formula & space group & system & theory & remark & calculated energy gap [eV] & lab value \\
\hline
ZrSSe & P-3m1, No. 164 & freestanding sheet, layer count 1 & revPBE & - & 0.85 & ZrSSe (P-3m1): band gap 1.46 eV (single crystal, n-type, approximate) \\
CaFCl & P63/mmc, No. 194 & - & HSE06@PBE & - & 7.16 & - \\
brannerite-type CdV2O6 & C2/m, No. 12 & - & GGA-PBEsol & - & 2.15 & - \\
wurtzite InN & P63mc & (11-20) surface, 5.4 Å film & GGA-PBE & - & 0.38 & bulk InN (P63mc): band gap 0.7 eV (300 K, direct) \\
CsTlI2 (cesium thallium iodide) & P-3m1, No. 164 & (10-10)-oriented surface, 9.0 Å slab & GGA-PBE & - & 3.02 & - \\
MgZnO2 (magnesium zinc oxide) & I41/amd, No. 141 & (001)-oriented surface, 4.3 Å slab & HSE06@PBE & - & 2.81 & Mg0.5Zn0.5O (alloy): band gap 4.5 eV (film) \\
InGa3Se4 (indium gallium selenide) & Cm, No. 8 & freestanding sheet, layer count 1 & HSE06@PBE & - & 2.59 & - \\
α-quartz SiO2 & P3221, No. 154 & (0001)-oriented surface, 12.7 Å slab & PBEsol+D3(BJ) & - & 3.92 & bulk SiO2 (quartz, P3121): band gap 9.0 eV (approximate) \\
HfSiO4 & F-43m, No. 216 & (110)-oriented surface, 5.8 Å slab & GGA-PBE & - & 0.82 & bulk HfSiO4 (amorphous): band gap 6.0 eV \\
RhTaO4 (rhodium tantalum oxide) & I41md, No. 109 & - & HSE06@PBE & - & 2.76 & - \\
Al2SeS & R3m, No. 160 & - & PBE+D3(BJ) & - & 1.29 & - \\
Hf4PtS8Se2 & - & sheet & HSE & - & 1.72 & - \\
arsenopyrite FeAsS & - & (010)-oriented surface, 5.6 Å slab & LDA & doubtful & 0.22 & bulk FeAsS (P21/c): band gap 0.78 eV \\
CuPdSn8 intermetallic & C222, No. 21 & - & SCAN & - & 0.00 & - \\
HfO2 & P42/nmc & (100) surface, 3.5 Å film & LDA & - & 3.77 & bulk HfO2 (phase not stated): band gap 5.8 eV (approximate) \\
ZnSnBi2 intermetallic & R3m, No. 160 & (11-20)-oriented surface, 7.0 Å slab & GGA-PBE & - & 0.00 & - \\
Y3Cu2 & P63/m & - & PBE+rVV10L & - & 0.00 & - \\
CdInAlS4 (cadmium indium aluminum sulfide) & R3m, No. 160 & freestanding sheet, layer count 1 & PBE+D3(BJ) & - & 1.09 & bulk CdInAlS4 (hexagonal): band gap 3.2 eV \\
CdGeI4 & Pm, No. 6 & freestanding sheet, 3L & LDA & - & 1.72 & - \\
Ti2CuAl & Pmmm & (110) surface, 4.6 Å film & r²SCAN & - & 0.00 & - \\
SbAsP2 & P1, No. 1 & freestanding sheet, layer count 1 & r2SCAN+D3(BJ) & - & 0.66 & - \\
Hf2ZrS2Se4 & Cm, No. 8 & freestanding sheet, 2L & HSE & - & 1.40 & - \\
HfPdSi (hafnium palladium silicide) & - & (001)-oriented film, about 11 Å thick, with lead in place of the outermost silicon & HSE & - & 0.00 & - \\
hexagonal-diamond Ge & P63/mmc, No. 194 & (10-10)-oriented surface, 10.4 Å film with H-terminated surfaces & GGA-PBE & - & 0.73 & - \\